Computed values

compound	symmetry	case	method	remark	result
orthorhombic CGeSi2	Fmm2, #42	-	LDA	-	cell volume per atom 15.8 Å³/atom
rhombohedral Cl6CsSb	R-3, #148	(0001)-plane biaxial strain: +2.4%, cell clamped out of plane	mBEEF	-	elastic strain energy 1.786 meV atom⁻¹; average in-plane stress (σxx + σyy)/2 (tensile > 0) 0.528 GPa
Pb3CdS2Se2	R3m	+1.2% shear strain between [11-20] and [1-100]	r²SCAN	without LO-TO splitting	highest phonon wavenumber at q = 0 (without LO–TO splitting) 234 cm-1
MgGeP2	I-42d	+2.25% shear strain between [100] and [001]	MACE-MPA-0 (machine-learned potential)	-	minimum optical phonon frequency ω_min at the Γ point (imaginary modes negative) 104.8 cm-1
orthorhombic AlN3Sc2	Immm, #71	at 6 GPa	r²SCAN	-	calculated smallest direct gap 1.991 eV
tetragonal AlGa6N8Y	P-42m, #111	-	GFN1-xTB (tight binding)	-	bulk modulus B 101 GPa
ZrTa2Rh9	P-3m1	+2% uniaxial strain along [11-20]	HSE	-	calculated band gap 0.00 eV
hexagonal BGaTa2	P6_3/mmc, #194	-	PET-OMat-S (machine-learned potential)	-	bulk modulus B 166 GPa